Calculated properties

Compound; Functional; Remark; E_ads (vs. isolated atom, negative = bound) [eV]
a single W adatom on Ir(111) under 1.5% of biaxial tension; r2SCAN+rVV10; "this method missed its lab check on metal adatoms; the program warned about an electronic state"; -6.940
a single Al adatom on monolayer MoSe2; HSE06+D3(BJ)//r2SCAN+rVV10; the same calculation in r2SCAN+rVV10 missed its lab check on metal adatoms; -1.660
single tungsten adatom on Al(111) whose surface layer is a quarter Sn; r2SCAN+rVV10; "this method missed its lab check on metal adatoms; the adatom is metastable, as it's lower once it enters or rearranges the surface; the adatom is partly embedded, or the surface buckles under it; the added element's arrangement is assumed"; -5.683
Pt adatom on Ag(2 ML)/Pt(111), pseudomorphic; r2SCAN+rVV10; "this method missed its lab check on metal adatoms; the program warned about an electronic state; the slab's magnetism may be an artefact; the added element's arrangement is assumed"; -3.999